Simulation summary

Calculations on Sn2TeSe6 (P-31m) with r2SCAN+D3(BJ) yield a hole mass (harmonic mean over directions) of 1.016 m_e and a highest zone-centre vibration of the computed cell of 246.3 cm⁻¹.
With PBEsol, we obtain for MgBiS2I (C2/m) a hole mass (harmonic mean over directions) of 0.683 m_e, a shear modulus (Hill average) of 24.88 GPa, a Young's modulus (Hill average) of 62.47 GPa, a highest zone-centre vibration of the computed cell of 306.9 cm⁻¹, a Poisson's ratio (Hill average) of 0.256 and a longitudinal speed of sound in a polycrystal of 3.661 km/s.
Calculations on magnesium orthogermanate (P-3m1) with PBEsol yield a hole mass (harmonic mean over directions) of 5.400 m_e, a shear modulus (Hill average) of 62.77 GPa, a Young's modulus (Hill average) of 158.9 GPa, an elastic constant C11 of 170.5 GPa, an elastic constant C12 of 71.90 GPa and an elastic constant C13 of 60.54 GPa. When Mg2GeO4 (spinel, Fd-3m) is measured, the shear modulus is 110 GPa (single crystal, 298 K).
With rVV10, we obtain for ScBr2Cl (C2/m) a hole mass (harmonic mean over directions) of 1.105 m_e, a shear modulus (Hill average) of 8.02 GPa, a Young's modulus (Hill average) of 20.60 GPa, a highest zone-centre vibration of the computed cell of 309.9 cm⁻¹ and a Poisson's ratio (Hill average) of 0.285.